Compound, Symmetry, System, Functional, Result
NbMoB, "Cmcm, no. 63", -, r2SCAN, rigidity modulus 162 GPa; Young's modulus E 404 GPa
1T-hafnium(IV) telluride, -, -, r2SCAN+D4, calculated E_gap 0.00 eV
NaLa(CO₃)₂, "Pmc2₁, no. 26", -, r2SCAN+rVV10, ρ 3.97 g/cm^3; E_hull (compound itself excluded from the hull) -51 meV/atom; cohesive energy per atom 6.14 eV atom⁻¹
CdZnGe₂As₄, "I4̄, no. 82", -, HSE06+D3, V/N 23.0 Å^3/atom
barium nickel tungstate (Ba₂NiWO₆), "Fm3̄m, no. 225", -, Boltzmann equation in r2SCAN+U, κC/(κP + κC) at room temperature (r2SCAN+U phonon BTE) 4.61 %; average frequency-normalised phonon broadening at room temperature from r2SCAN+U Boltzmann transport calculations 1.39 %
SrPbO₂, "P2₁/c, no. 14", -, r2SCAN, magnetic moment 0.00 μ_B/atom
TcCo₂Ga₄, "P4/mmm, no. 123", -, r2SCAN, K0 166 GPa
perovskite MnVO3, Pnma, -, r2SCAN, E_form -2.35 eV atom⁻¹
RaSiO3, Pm-3m, -, HSE06, calculated Eg^dir 1.83 eV
NaSH, P21/m, (001) surface, r2SCAN, E_surf 0.14 J m⁻²
LaSc₃ZrSe₈, "R3̄m, no. 166", -, "a learned potential, at 300 K with vibrations, on a structure that the potential relaxed and DFT didn't", mean atomic volume at room temperature from a machine-learned force field with lattice vibrations 27.14 Å^3/atom
sodium erbium tetrafluoride (NaErF₄), "I4₁/amd, no. 141", -, r2SCAN, static relative permittivity 7.1
Sr₂Pd₄Sn₃, "P6̄2m, no. 189", -, r2SCAN, calculated E_gap 0.00 eV
DyFe₂Si₂(103), "I4/mmm, no. 139", -, r2SCAN, electron work function 3.93 eV
calcite lutetium orthoborate, "R3̄c, no. 167", -, HSE06, calculated E_gap 6.95 eV
Cu₂GeTe₂S, "Cmc2₁, no. 36", -, r2SCAN, V/N 23.8 Å^3/atom